DFT results

LaY3Pd12 (P4/mmm, no. 123), neutral palladium vacancy defect (VPd) (site 3 of 5), supercell of 32 atoms | mBEEF | density of states within about 0.4 eV of the Fermi energy 0.458 states/eV per atom
ZrNbCAs (P-3m1, no. 164), neutral arsenic vacancy defect (VAs), supercell of 32 atoms | HISS | density of states within about 0.4 eV of the Fermi energy 0.239 states/eV per atom
CaRh3Ga2 (P6/mmm, no. 191) | r²SCAN | density of states within about 0.4 eV of the Fermi energy 0.532 states/eV per atom
AuAg5In2 (Pbam, no. 55), neutral indium antisite on the silver site (InAg) (site 2 of 3), supercell of 32 atoms | r2SCAN+D3(BJ)-ATM | density of states within about 0.4 eV of the Fermi energy 0.280 states/eV per atom
AgCu2I4 (P-42m) | HSE06 | density of states within about 0.4 eV of the Fermi energy 0.632 states/eV per atom
HfZr3Ta2N6 (Cm, no. 8), neutral zirconium antisite on the tantalum site (ZrTa) (site 2 of 2), supercell of 36 atoms | BEEF-vdW | density of states within about 0.4 eV of the Fermi energy 0.334 states/eV per atom
Ru9Ir5 (P3m1, no. 156) | AM05 | density of states within about 0.4 eV of the Fermi energy 0.884 states/eV per atom
SrTa2Nb2O6 (P4/mmm) | r2SCAN+rVV10 | density of states within about 0.4 eV of the Fermi energy 0.211 states/eV per atom